RPBE//rev-vdW-DF2 run on Al(CH3CH(CH2)CH3)I2 adsorbed on Al/Cu-terminated η2-CuAl(001) (axes b < c < a) (remark: the same calculation in rev-vdW-DF2 missed its lab check on binding energies) finished: harmonic Gibbs free energy of adsorption at 10 Pa and 200 °C = 0.28 eV, harmonic Gibbs free energy of adsorption at 10 Pa and 300 °C = 0.57 eV, harmonic Gibbs free energy of adsorption at 10 Pa and 400 °C = 0.86 eV
optB88-vdW//rev-vdW-DF2 run on H2O/Ir(100) (remark: the same calculation in rev-vdW-DF2 missed its lab check on binding energies) finished: harmonic Gibbs free energy of adsorption at 10 Pa and 200 °C = 0.49 eV, harmonic Gibbs free energy of adsorption at 10 Pa and 300 °C = 0.69 eV, harmonic Gibbs free energy of adsorption at 10 Pa and 400 °C = 0.90 eV
rev-vdW-DF2 run on RuAl(110) slab with Al/Ru termination carrying adsorbed Al(CH3CH(CH2)CH3)Cl2 (remark: this method missed its lab check on binding energies) finished: harmonic Gibbs free energy of adsorption at 10 Pa and 200 °C = -1.15 eV, harmonic Gibbs free energy of adsorption at 10 Pa and 300 °C = -0.86 eV, harmonic Gibbs free energy of adsorption at 10 Pa and 400 °C = -0.57 eV
r²SCAN+rVV10//rev-vdW-DF2 run on SiF3CH3 on the Ni/Si-terminated NiSi(010) surface (b < a < c setting) (remark: the same calculation in rev-vdW-DF2 missed its lab check on binding energies) finished: harmonic Gibbs free energy of adsorption at 10 Pa and 200 °C = 0.79 eV, harmonic Gibbs free energy of adsorption at 10 Pa and 300 °C = 1.01 eV, harmonic Gibbs free energy of adsorption at 10 Pa and 400 °C = 1.23 eV
optB88-vdW//rev-vdW-DF2 run on Al(C2H5)2Cp adsorbed on Al-terminated D023-ZrAl3(110) (remark: the same calculation in rev-vdW-DF2 missed its lab check on binding energies; some starts fell apart, so it may be short-lived) finished: harmonic Gibbs free energy of adsorption at 10 Pa and 200 °C = 0.05 eV, harmonic Gibbs free energy of adsorption at 10 Pa and 300 °C = 0.36 eV, harmonic Gibbs free energy of adsorption at 10 Pa and 400 °C = 0.66 eV
rev-vdW-DF2 run on SiH2Br2 on Si-terminated ZrSi2(021) (cell axes c < a < b) (remark: this method missed its lab check on binding energies) finished: harmonic Gibbs free energy of adsorption at 10 Pa and 200 °C = 0.72 eV, harmonic Gibbs free energy of adsorption at 10 Pa and 300 °C = 0.98 eV, harmonic Gibbs free energy of adsorption at 10 Pa and 400 °C = 1.22 eV
r²SCAN+rVV10//rev-vdW-DF2 run on AlHF2(ads) on Ni2Al3(10-11) with Al termination (remark: the same calculation in rev-vdW-DF2 missed its lab check on binding energies) finished: harmonic Gibbs free energy of adsorption at 10 Pa and 200 °C = -1.29 eV, harmonic Gibbs free energy of adsorption at 10 Pa and 300 °C = -1.02 eV, harmonic Gibbs free energy of adsorption at 10 Pa and 400 °C = -0.76 eV
optB88-vdW//rev-vdW-DF2 run on CH3OH on the Si/Ti-terminated C54 TiSi2(131) surface (a < b < c setting) (remark: the same calculation in rev-vdW-DF2 missed its lab check on binding energies) finished: harmonic Gibbs free energy of adsorption at 10 Pa and 200 °C = -0.17 eV, harmonic Gibbs free energy of adsorption at 10 Pa and 300 °C = 0.06 eV, harmonic Gibbs free energy of adsorption at 10 Pa and 400 °C = 0.29 eV
rev-vdW-DF2 run on Co(Me-amd)2 adsorbed on Co/Si-terminated CoSi2(110), Me-amd: N,N'-dimethylacetamidinate (remark: this method missed its lab check on binding energies) finished: harmonic Gibbs free energy of adsorption at 10 Pa and 200 °C = -1.46 eV, harmonic Gibbs free energy of adsorption at 10 Pa and 300 °C = -1.04 eV, harmonic Gibbs free energy of adsorption at 10 Pa and 400 °C = -0.62 eV
rev-vdW-DF2 run on HfCpCl3 adsorbed on Hf/N-terminated HfN(100) (remark: this method missed its lab check on binding energies) finished: harmonic Gibbs free energy of adsorption at 10 Pa and 200 °C = -1.95 eV, harmonic Gibbs free energy of adsorption at 10 Pa and 300 °C = -1.65 eV, harmonic Gibbs free energy of adsorption at 10 Pa and 400 °C = -1.34 eV
rev-vdW-DF2 run on Al(CH3CH(CH2)CH3)2I adsorbed on Al/Cu-terminated θ-CuAl2(101) (remark: this method missed its lab check on binding energies; some starts fell apart, so it may be short-lived) finished: harmonic Gibbs free energy of adsorption at 10 Pa and 200 °C = -0.05 eV, harmonic Gibbs free energy of adsorption at 10 Pa and 300 °C = 0.24 eV, harmonic Gibbs free energy of adsorption at 10 Pa and 400 °C = 0.52 eV
optB88-vdW//rev-vdW-DF2 run on CH2CHNCH2(ads) on NiAl(100) with Al termination (remark: the same calculation in rev-vdW-DF2 missed its lab check on binding energies) finished: harmonic Gibbs free energy of adsorption at 10 Pa and 200 °C = -1.99 eV, harmonic Gibbs free energy of adsorption at 10 Pa and 300 °C = -1.69 eV, harmonic Gibbs free energy of adsorption at 10 Pa and 400 °C = -1.40 eV